Calculated properties

| formula | space group | method | remark | result |
|---|---|---|---|---|
| orthorhombic Na<sub>2</sub>Au<sub>2</sub>Se<sub>3</sub>S | Amm2 | r2SCAN meta-GGA | - | directionally averaged hole effective mass (harmonic mean) 0.827 m0 |
| monoclinic Li<sub>3</sub>H<sub>3</sub>As<sub>2</sub> | Pm | r2SCAN+D4 | - | directionally averaged hole effective mass (harmonic mean) 0.593 m0 |
| orthorhombic HfZr<sub>3</sub>O<sub>8</sub> | C222 | PBEsol+U | doubtful | directionally averaged hole effective mass (harmonic mean) 1.163 m0 |
| triclinic RbScGeBr<sub>3</sub>Cl<sub>3</sub> | P1 | r2SCAN+D3(BJ) | doubtful | directionally averaged hole effective mass (harmonic mean) 4.179 m0 |
| rhombohedral Rb<sub>2</sub>K<sub>2</sub>CdSb<sub>2</sub> | R-3m | DFT (PBEsol) | - | directionally averaged hole effective mass (harmonic mean) 1.360 m0; Hill-averaged shear modulus G<sub>H</sub> 5.95 GPa; polycrystalline Young's modulus (Hill) 15.37 GPa; elastic tensor component C<sub>11</sub> 22.43 GPa; elastic tensor component C<sub>12</sub> 7.68 GPa |
| ThNa2Br3Cl3 | P31m | vdW-DF2 | doubtful | directionally averaged hole effective mass (harmonic mean) 2.492 m0 |
| Ag2CdSnSe2Te2 | Fmm2 | TASK | - | directionally averaged hole effective mass (harmonic mean) 0.197 m0 |
| Mg7S2Se2Te3 | C2/m | DFT (PBEsol) | - | directionally averaged hole effective mass (harmonic mean) 0.391 m0 |